First-principles data

With PET-OMAD-S (machine-learned potential), we obtain for RuAl2 [Fddd] an average volume per atom of 13.7 Å3/atom.
With LDA, we obtain for In2AlGaTe4 [P1] an average volume per atom of 29.1 Å3/atom.